Computed values

[transition-state theory on HSE06-D3(BJ)//r2SCAN+rVV10] (101) surface of α-cristobalite SiO2 with 4.9 Q³ silanols per nm², reaction O-H* + O-AlMe(OiPr)* → (O)2Al(OiPr)* + CH4 (later ligand exchange; following O-H* + AlMe2(OiPr) → O-AlMe(OiPr)* + CH4; the grafted Al is bonded to one O and one OH of the surface), 1.63 nm² cell (remark: r2SCAN+rVV10 missed its lab check on barriers): log₁₀(k/s⁻¹) for barrier crossing at 100 °C = 2.6, log₁₀(k/s⁻¹) for barrier crossing at 200 °C = 4.7, log₁₀(k/s⁻¹) for barrier crossing at 300 °C = 6.1, log₁₀(k/s⁻¹) for barrier crossing at 400 °C = 7.1
[CCSD(T)//ωB97X-D3(BJ)] gas-phase oxidative-addition pathway from IrH(CO)3 + HI to IrH2I(CO)3 (remark: the same calculation in ωB97M-V missed its lab check on transition metals' reaction enthalpies; the path may end in a higher isomer of the product): ΔH_rxn at 298 K = -141.0 kJ mol⁻¹
[r2SCAN] TiO2 (titanium dioxide) (space group P42/mnm), rutile-type structure, in shear on (001) along [010], other stresses relaxed (remark: past the first instability in r2SCAN): lowest Christoffel eigenvalue ρv² over all propagation directions at 3.5% shear strain = 45.6 GPa, lowest Christoffel eigenvalue ρv² over all propagation directions at 7% shear strain = 45.3 GPa, lowest Christoffel eigenvalue ρv² over all propagation directions at 14% shear strain = 47.6 GPa, lowest Christoffel eigenvalue ρv² over all propagation directions at 21% shear strain = 51.9 GPa, lowest Christoffel eigenvalue ρv² over all propagation directions at 31.5% shear strain = 6.4 GPa
[r2SCAN on r2SCAN+rVV10 geometries] hydroxylated α-Al2O3(0001) substrate with 5.1 × 10¹⁴ terminal and 5.1 × 10¹⁴ bridging OH groups per cm², Hf atom (bonded to 4 Cl, and to 2 O of the surface) of intact adsorbed HfCl4, coverage 0.73 per nm² (remark: a bond of the surface opens): atoms-in-molecules (AIM) charge on Hf in the ground state = 2.49 e, final-state Bader charge of Hf, including the core-hole charge = 2.51 e, gain in QTAIM electron population of the adsorbate due to the core hole (exaggerates the charge transfer) = 0.24
[HSE06] wurtzite aluminum nitride, nitrogen vacancy defect paired with silicon at the aluminum position, net spin 0 μB at charge -2 and 1 μB at charge -3 (remark: one charge is never the lowest (negative U); such energies were too low in their lab check): E_opt (vertical), electron photoionization to the conduction band from charge -3 = 1.52 eV, vertical transition energy for radiative hole capture, initial charge state -3 = 4.07 eV
[r2SCAN+rVV10] Ru(10-10) with 6.5 Cl per nm² on its terrace, etch step *RuOCl + *Cl → RuOCl2(g) (the Ru is an adatom, and takes Cl from the terrace), 0.92 nm² cell (remark: r2SCAN+rVV10's magnetism here may be an artefact; the saddle may be that of another motion): Bader charge of the reacting Cl atom at the transition state = -0.49 e
[LAK ΔSCF on r2SCAN geometries] amorphous ternary oxide containing indium and zinc in a mole ratio of 1 to 5, Zn atom (neighbours O at 1.90, 1.99 and 2.10 Å; H at 1.61 Å; nearest metal Zn at 2.63 Å; 1.61 Å from the defect) at an O vacancy holding one H (charge +1; as H on metal; the missing O was bonded to 1 In and 3 Zn; nearest metals Zn at 2.1 Å, Zn at 2.2 Å, Zn at 2.4 Å, In at 2.4 Å and Zn at 3.1 Å) (remark: not checked against measurements; a learned potential made the glass; without the cell's charged background, about 0.2 eV higher per unit of positive charge): Zn 2p XPS binding energy shift vs. the mean over Zn atoms in the defect-free film = 0.26 eV
[harmonic transition-state theory on RPBE//rev-vdW-DF2] CH3C(CH2)O* dissociation to CH2C(CH2)O* + H* at the (111) surface of platinum: log10(k_1/s⁻¹), forward step, T = 200 °C = 1.9, log10(k_1/s⁻¹), forward step, T = 300 °C = 3.7, log10(k_1/s⁻¹), forward step, T = 400 °C = 4.9, log10(k_rev/s⁻¹) at 300 °C, per site at unit coverages = 5.1
[HSE06] diamond cubic silicon, substitutional tellurium dopant paired with a substitutional tin dopant, charge +1, spin 1/2, about C3v symmetry, nucleus: Si with 4 Si at 2.35 to 2.36 Å, 4.49 Å from the atom with the most spin, mean of 3 alike (remark: probably depends on the cell's size; the isotropic part lacks core polarization): isotropic part of the ²⁹Si hyperfine tensor = -13.3 MHz, ²⁹Si anisotropic hyperfine parameter b (with A∥ = a + 2b) = -0.12 MHz
[rev-vdW-DF2//r2SCAN+rVV10] bromine-passivated Ge(100)-2×1 surface with one bromine atom on each dimer atom, etch step (*Ge)GeBr3 + HCl(g) → *GeH + GeBr3Cl(g) (HCl breaking the last Ge-Ge back bond; once the site has reacted with 2 Br2), 1.28 nm² cell (remark: r2SCAN+rVV10 missed its lab check on barriers; a barrierless path may exist; a higher saddle may lie on the way; includes the strain of a crowded layer; other bonds change too; the saddle covers only a later part of the step): forward barrier from the starting geometry of the path = 0.94 eV, transition state energy E_TS referenced to the free reactants = -0.18 eV
[r2SCAN+rVV10] bare iridium (111) substrate, band of the skeletal bend at CH bonded to two C and Ir (the 2nd highest in wavenumber of 3 such; 2 modes per cell) at the reacting site before the step C5H5* + H* → CpH (earlier: CpH dissociates at a bond to H), 1.0 nm² cell (remark: not checked against measurements): I_IR per cell (E ⊥ surface) = 0.1 km/mol
[HSE06] MgO (magnesium oxide) (space group Fm-3m), nitrogen at the oxygen position, net spin 0 μB at charge +3 and 1 μB at charge +2 (remark: it has rearranged away from the named sites; a lower electronic state was found; one charge is never the lowest (negative U); such values missed their lab check): reorganisation energy λ for q = +3, starting at the q = +2 equilibrium geometry = 2.10 eV, reorganisation energy λ for q = +2, starting at the q = +3 equilibrium geometry = 4.49 eV
[r2SCAN] F in fcc Cu (at the Σ5 (001) twist GB), substituting for Cu, 3.13 solute atoms per nm² (remark: the solute changed the boundary's structure): d_min(F-Cu) = 2.02 Å, Bader charge of the F solute = -0.77 e, solute-induced expansion normal to the boundary (relative to the clean boundary) = -0.02 Å
[ωB97X-D3(BJ)] association complex formed by TiHBr3 and BH3 in the gas phase before they exchange ligands to yield TiH2Br2 and BH2Br, singlet: scissile Ti–Br bond distance = 2.31 Å, Ti-Br MBO (bond broken on reaction) = 1.25, scissile B–H bond distance = 1.26 Å, B-H MBO (bond broken on reaction) = 0.66, Ti-H internuclear distance for the bond formed in going from reactants to products = 1.93 Å, MBO of the Ti–H bond that forms in the reaction = 0.30
[RPBE on r2SCAN geometries] NbC (niobium carbide) (space group Fm-3m), titanium at the niobium position (remark: not checked against measurements; the ideal crystal is unstable in this method): defect formation energy of dissolved Ti, chemical potentials fixed by bulk Ti and bulk Nb = -0.78 eV
[optB88-vdW on rev-vdW-DF2 geometries] bare θ-TaN(0001), Ta termination, ordered monolayer of the thiol C18H38S (R-SH → RS* + ½ H2, R = octadecyl) (remark: not checked against measurements; the uncoated surface has a lower, rebuilt form; a small difference, which magnifies errors): ΔE per added molecule (3.84 → 4.48 molecules/nm², ΔE < 0 favorable) = -5.1 eV, ΔE per added molecule (4.48 → 5.38 molecules/nm², ΔE < 0 favorable) = -3.4 eV